Calculated properties

Q: What does r2SCAN give for the H-H pair (H_i–H_i) in CuAu-type In0.5Ga0.5As (In and Ga in alternate (001) planes (the real alloy is mostly random), charge 0, Cs symmetry, local vibrational mode: the highest of 4, mainly a stretch of H-H)?
A: The 1D anharmonic fundamental frequency along this mode is 3903 1/cm, the anharmonic first-overtone frequency is 7501 1/cm, the ν_anh(0→1) with D replacing both H is 2822 1/cm, the frequency ratio r = ω_H/ω_D including anharmonicity is 1.383 and the relative anharmonic shift from the harmonic wavenumber is -6.9 %.

Task: estimate the r2SCAN result for the H-In pair (H_i–In_Cd) in zinc blende CdTe [F-43m] (charge 0, C3v symmetry, local vibrational mode: the highest of 3, mainly a stretch of In-H).
Answer: 1D anharmonic fundamental frequency along this mode 1549 1/cm, anharmonic first-overtone frequency 3045 1/cm, anharmonic fundamental ν_01 after H → D isotopic substitution 1111 1/cm, frequency ratio r = ω_H/ω_D including anharmonicity 1.395 and relative anharmonic shift from the harmonic wavenumber -3.4 %

Q: What does r2SCAN give for the H-S pair (H_i–S_C) in diamond (C) (charge -1, Cs symmetry, local vibrational mode: the highest of 3, mainly a stretch of S-H)?
A: The 1D anharmonic fundamental frequency along this mode is 3036 1/cm, the anharmonic first-overtone frequency is 5992 1/cm, the anharmonic fundamental ν_01 after H → D isotopic substitution is 2188 1/cm, the frequency ratio r = ω_H/ω_D including anharmonicity is 1.387 and the relative anharmonic shift from the harmonic wavenumber is -2.6 %.

Q: What does r2SCAN give for N on O's site next to interstitial H in θ-Al2O3 [C2/m] (charge 0, at a 3-fold site of O, Cs symmetry, local vibrational mode: the highest of 2, mainly a stretch of N-H)?
A: The 1D anharmonic fundamental frequency along this mode is 3415 1/cm, the anharmonic first-overtone frequency is 6694 1/cm, the anharmonic fundamental ν_01 after H → D isotopic substitution is 2515 1/cm, the frequency ratio r = ω_H/ω_D including anharmonicity is 1.358 and the relative anharmonic shift from the harmonic wavenumber is -3.8 %.